Simulation summary

r2SCAN+D4 run on HfScBiGeSe6 (space group Pmn2_1, no. 31) finished: bulk modulus B = 28 GPa
r2SCAN meta-GGA run on Ca3ScAlSiS8 (space group P21/c), (100) surface (remark: perhaps lowered by a distortion) finished: surface energy γ = 0.47 J/m2
r2SCAN meta-GGA run on Sr4As2S (space group I-42d, no. 122) finished: ΔE_f = -1.66 eV per atom
r2SCAN meta-GGA run on Ca3Ba2Si2N6(11-1) (space group C2/m, no. 12) finished: valence band maximum below the vacuum level = 1.96 eV
HSEsol run on C49 TiSi2 (space group Cmcm) finished: crystal density = 4.20 g cm⁻³, energy relative to competing phases = -67 meV atom⁻¹; vs experimental value: density = 3.85 g/cm³ (C49, X-ray)
r2SCAN meta-GGA run on Os10Ta3Zr2Sc5 (space group C2/m, no. 12) finished: magnetization M = 0.00 Bohr magnetons per atom
QSGW run on NaMg2GaTe4 (space group Pmn21) finished: QSGW direct band gap = 3.98 eV
HSE06 hybrid DFT run on BeSi4O9 (space group C2, no. 5) finished: calculated E_g^dir = 7.79 eV
the study of adsorption in HSE06 (starting from r2SCAN's structures) run on Cu2ReCl6 (space group P-3), (0001) surface, slab: large finished: E_ads of CO (HSE06) = -0.50 eV
HSE06 hybrid DFT run on Ag8AuV7F48 (space group C2/m) finished: calculated E_g = 1.82 eV
r2SCAN+rVV10 run on In11Bi2Se16 (space group R-3m, no. 166) finished: magnetization M = 0.00 Bohr magnetons per atom
r2SCAN meta-GGA run on TiCa3O5(110) (space group P4/mmm, no. 123) (remark: may be polar) finished: surface energy γ = 1.93 J/m2